Simulation summary

Cd10P2O4S9F4 (space group P1), (001) surface by band alignment in G0W0 (on r²SCAN's bands) => ionisation energy by G0W0 at the most stable face 7.72 eV, electron affinity by G0W0 5.01 eV
V3TlO8 (space group P21/m), (100) surface by band alignment in G0W0 (on r²SCAN's bands) => ionisation energy by G0W0 at the most stable face 7.62 eV, electron affinity by G0W0 4.41 eV
Ba3P6O6N8 (space group P-3), (10-10) surface by band alignment in G0W0 (on r²SCAN's bands) (remark: about 1.9 eV less on a face of like energy) => ionisation energy by G0W0 at the most stable face 6.59 eV, electron affinity by G0W0 at the most stable face -0.44 eV
Y3O4HSe (space group R-3m), (0001) surface by band alignment in G0W0 (on r²SCAN's bands) => ionisation energy by G0W0 at the most stable face 3.47 eV, electron affinity by G0W0 -0.51 eV
Al2MgCaSi2N6 (space group Pc), (010) surface by G₀W₀@r²SCAN, with the vacuum from r²SCAN => ionisation energy by G0W0 at the most stable face 6.30 eV, electron affinity by G0W0 at the most stable face 0.44 eV
Sn4CrO11 (space group P-1), (001) surface by band alignment in G0W0 (on r²SCAN's bands) => ionisation energy by G0W0 at the most stable face 9.71 eV, electron affinity by G0W0 5.85 eV
Hf3SiO8 (space group P-43m), (111) surface by band alignment in G0W0 (on r²SCAN's bands) (remark: from the mean of two faces 1.1 eV apart) => ionisation energy by G0W0 at the most stable face 8.99 eV, electron affinity by G0W0 at the most stable face 2.39 eV
BeCs2I4 (space group C2/m), (001) surface by band alignment in G0W0 (on r²SCAN's bands) (remark: about 0.8 eV less on a face of like energy) => ionisation energy by G0W0 at the most stable face 7.19 eV, electron affinity by G0W0 at the most stable face 1.34 eV
Sr2(CN2)F2 (space group P-3m1), (10-11) surface by band alignment in G0W0 (on r²SCAN's bands) => ionisation energy by G0W0 at the most stable face 6.80 eV, electron affinity by G0W0 at the most stable face 0.38 eV
Ba2PO4I (space group P21/c), (100) surface by band alignment in G0W0 (on r²SCAN's bands) => ionisation energy by G0W0 at the most stable face 9.11 eV, electron affinity by G0W0 at the most stable face 2.25 eV
Th4Ba2LiRbCO3F12 (space group Cmmm), (001) surface by band alignment in G0W0 (on r²SCAN's bands) => ionisation energy by G0W0 at the most stable face 1.86 eV, electron affinity by G0W0 -2.79 eV
AuSeO3 (space group P-1), (010) surface by band alignment in G0W0 (on r²SCAN's bands) => ionisation energy by G0W0 at the most stable face 7.38 eV, electron affinity by G0W0 4.60 eV